{"compound": "Ga2O3 with an amorphous structure", "system": "nearest metal to an H on metal at interstitial H (charge -1)", "method": "r2SCAN", "remark": "such values missed their lab check; a learned potential made the glass; some sites aren't minima in HSE06; some sites include a lasting rearrangement of the glass; most sites probably have a lower form", "mean absolute ⁷¹Ga quadrupolar coupling constant C_Q over 33 sites where that atom is Ga [MHz]": 24.6, "minimum absolute ⁷¹Ga quadrupolar coupling constant C_Q among 33 sites where that atom is Ga [MHz]": 6.5, "magnitude of the strongest ⁷¹Ga NMR quadrupolar coupling C_Q among 33 such Ga sites [MHz]": 46.3, "1σ spread in the absolute ⁷¹Ga quadrupole coupling constant C_Q across 33 sites where the atom is Ga [MHz]": 9.5, "mean magnitude of the ⁷¹Ga quadrupole coupling constant C_Q over the 18 sites bonded to 3 O and 1 H [MHz]": 24.5, "mean magnitude of the ⁷¹Ga quadrupole coupling constant C_Q over the 12 sites bonded to 4 O and 1 H [MHz]": 25.4}